crystal  space group  method  solar-weighted absorptance of a smooth, flat surface from dynamical mean-field theory [%]  DMFT reflectance at 5000 nm [%]  DMFT plasma frequency from the optical conductivity below 0.5 eV [eV]
Fe12Ce2P7  P-6, #174  r²SCAN+DMFT at 600 K with no U on the anions, a fixed double counting and no 4f levels on trivalent Ce  45.2  74  2.95